Computed values

N dangling bond (backed by two Si and one Ga) near the interface of Si$_{3}$N$_{4}$ on the polar faces of Al$_{0.25}$Ga$_{0.75}$N, 1.3 Å into the a-Si$_{3}$N$_{4}$ layer from interface 1 with the (0001) metal face of Al$_{0.25}$Ga$_{0.75}$N by DFT-HSE06 (remark: one site in one model; the carrier is trapped on other atoms nearby; this method missed its lab check) => isotropic N-14 hyperfine coupling of the atom with the most spin (charge state 0) 23.6 MHz
gallium vacancy near the interface of SiO$_{2}$ with the two polar faces of Al$_{0.25}$Ga$_{0.75}$N, site 3.2 Å inside Al$_{0.25}$Ga$_{0.75}$N from interface 1, where the metal face (0001) of Al$_{0.25}$Ga$_{0.75}$N meets SiO$_{2}$, with 4 N nearest neighbours by DFT-HSE06 (remark: one site in one model; this method missed its lab check) => isotropic N-14 hyperfine coupling of the atom with the most spin (charge state -1) 17.9 MHz
Al vacancy near the interface of pseudomorphic Al$_{0.5}$Ga$_{0.5}$N on GaN(0001), 6.0 Å into the Al$_{0.5}$Ga$_{0.5}$N from interface 2, the N-face (000$\bar{1}$) of GaN against Al$_{0.5}$Ga$_{0.5}$N, site bonded to 4 N by DFT-HSE06 (remark: one site in one model; this method missed its lab check) => isotropic N-14 hyperfine coupling of the atom with the most spin (charge state -2) 34.9 MHz